Calculated properties

According to r2SCAN+rVV10, cubic RbCaF3(100) on a trigonal Ho2O2Se(0001) substrate has a work of separation of 0.956 J/m², a shortest distance across of 2.26 Å and an interface dipole of -1.97 eV.

At the r2SCAN+rVV10 level, fcc Au(111) on a monoclinic ZnWO4(010) substrate (remark: this method failed a lab check: work of separation) shows a work of separation of 0.594 J/m².

At the r2SCAN+rVV10 level, post-perovskite CaPtO3(011) on a cubic MgSe2(100) substrate shows a work of separation of 1.25 J/m², a shortest distance across of 1.92 Å and an interface dipole of 0.269 eV.

According to r2SCAN+rVV10, cubic TiN(100) on a β-WP2(021) substrate, coincidence cell 2 has a work of separation of 1.69 J/m², a shortest distance across of 2.51 Å and a contact potential of -2.37 eV.

At the r2SCAN+rVV10 level, fcc Au(110) on an antifluorite K2Te(110) substrate, coincidence cell 2 (remark: this method failed a lab check: work of separation) shows a work of separation of 1.04 J/m².

According to r2SCAN+rVV10, cubic SrTiO3(100) on a rhombohedral BaTiO3(11-20) substrate, coincidence cell 2 has a work of separation of 1.80 J/m², a shortest distance across of 1.86 Å and an interface dipole of 0.317 eV.

According to r2SCAN+rVV10, trigonal Sc2C(0001) on a hexagonal Be(0001) substrate has a work of separation of 3.44 J/m², a shortest distance across of 2.63 Å and a contact potential of -1.35 eV.

According to r2SCAN+rVV10, fcc Pt(110) on a monoclinic MgV2O6(001) substrate (remark: this method failed a lab check: work of separation) has a work of separation of 1.22 J/m².

According to r2SCAN+rVV10, orthorhombic SrHfO3(001) on an orthorhombic SrSnO3(001) substrate, coincidence cell 2 has a work of separation of 3.33 J/m², a shortest distance across of 2.05 Å and an interface dipole of -0.169 eV.

According to r2SCAN+rVV10, SiO2(101) (P41212) on an orthorhombic As2O5(101) substrate has a work of separation of 1.72 J/m², a shortest distance across of 1.68 Å and an interface dipole of 0.953 eV.

At the r2SCAN+rVV10 level, cubic CdS(110) on a tetragonal Bi2O2Te(103) substrate shows a work of separation of 0.605 J/m², a shortest distance across of 2.22 Å and an interface dipole of 0.862 eV.

At the r2SCAN+rVV10 level, cubic BaS(100) on an orthorhombic Si2CN4(100) substrate shows a work of separation of 1.07 J/m², a shortest distance across of 2.21 Å and an interface dipole of -2.62 eV.

According to r2SCAN+rVV10, Pa-3 PdSb2(100) on Fm-3m LiH(100) (remark: this method failed a lab check: work of separation) has a work of separation of 0.280 J/m².

At the r2SCAN+rVV10 level, Fm-3m NaCl(100) on Cmc21 Rb2Se3(010) shows a work of separation of 0.296 J/m², a shortest distance across of 3.11 Å and an interface dipole of 0.847 eV.

At the r2SCAN+rVV10 level, Pm-3m BaMoO3(110) on F-43m SiGe(110) (remark: this method failed a lab check: work of separation) shows a work of separation of 1.97 J/m².

According to r2SCAN+rVV10, R-3c GaF3(01-12) on I-42d CuInSe2(101) has a work of separation of 0.536 J/m², a shortest distance across of 2.21 Å and an interface dipole of 1.89 eV.

According to r2SCAN+rVV10, CsCl-type PrCd(100) on a cubic SrO(100) substrate (remark: this method failed a lab check: work of separation) has a work of separation of 0.816 J/m².

At the r2SCAN+rVV10 level, Fm-3m Cu(111) on P63/mmc AuSn(10-11), fit 2 shows a work of separation of 2.26 J/m², a shortest distance across of 2.49 Å and a contact potential of 0.415 eV.

According to r2SCAN+rVV10, P63/mmc K3Sb(10-10) on R-3m RbTmO2(0001), fit 2 has a work of separation of 0.606 J/m², a shortest distance across of 2.57 Å and an interface dipole of 1.54 eV.

At the r2SCAN+rVV10 level, cubic TaC(100) on a cubic CaO(100) substrate, coincidence cell 2 (remark: this method failed a lab check: work of separation) shows a work of separation of 0.710 J/m².

According to r2SCAN+rVV10, perovskite YScO3(100) on a rhombohedral LaAlO3(10-14) substrate has a work of separation of 3.26 J/m², a shortest distance across of 1.93 Å and an interface dipole of -0.369 eV.

According to r2SCAN+rVV10, cubic LiCl(100) on a zinc-blende BeTe(100) substrate has a work of separation of 0.401 J/m², a shortest distance across of 2.01 Å and an interface dipole of -2.37 eV.

According to r2SCAN+rVV10, orthorhombic CaTiO3(100) on a cubic Y2O3(110) substrate has a work of separation of 1.35 J/m², a shortest distance across of 2.26 Å and an interface dipole of 0.440 eV.

According to r2SCAN+rVV10, the TiN(001)/Nb(110) interface has a work of separation of 2.83 J/m², a work of adhesion (at most twice the metal's surface energy) of 2.83 J/m², a contact angle of 81.8 degrees and a spacing of 2.17 Å.

According to r2SCAN+rVV10, the polar orthorhombic hafnia-type HfO2(100)/Ir(001) interface (remark: this method failed a lab check: a work of adhesion's change between two substrates) has a work of separation of 1.97 J/m², a work of adhesion (at most twice the metal's surface energy) of 1.97 J/m² and a contact angle of 116 degrees.

According to r2SCAN+rVV10, bcc Mo(110) on an orthorhombic NiSi(011) substrate, coincidence cell 2 has a work of separation of 3.95 J/m², a shortest distance across of 2.34 Å and a contact potential of -0.105 eV.

At the r2SCAN+rVV10 level, tetragonal CuGaSe2(110) on a tetragonal Ga2AsP(100) [zincblende (110)] substrate shows a work of separation of 1.56 J/m², a shortest distance across of 2.21 Å and an interface dipole of 0.0338 eV.

At the r2SCAN+rVV10 level, rhombohedral NaInSe2(10-11) on a rhombohedral RbTmS2(0001) substrate shows a work of separation of 0.828 J/m², a shortest distance across of 2.68 Å and an interface dipole of 2.52 eV.

At the r2SCAN+rVV10 level, monoclinic TaON(11-1) on a monoclinic ZrO2(11-1) substrate shows a work of separation of 3.11 J/m², a shortest distance across of 1.97 Å and an interface dipole of 0.453 eV.

At the r2SCAN+rVV10 level, hexagonal WSe2(0001) on a cubic BeS(110) substrate, coincidence cell 2 shows a work of separation of 0.233 J/m², a shortest distance across of 3.47 Å and an interface dipole of 0.0175 eV.

At the r2SCAN+rVV10 level, tetragonal SnO2(110) on a rhombohedral Y6WO12(01-12) substrate, coincidence cell 2 shows a work of separation of 1.65 J/m², a shortest distance across of 1.99 Å and an interface dipole of 3.52 eV.

At the r2SCAN+rVV10 level, SiO2(101) (P41212) on a hexagonal WSe2(0001) substrate shows a work of separation of 0.344 J/m², a shortest distance across of 2.66 Å and an interface dipole of 2.05 eV.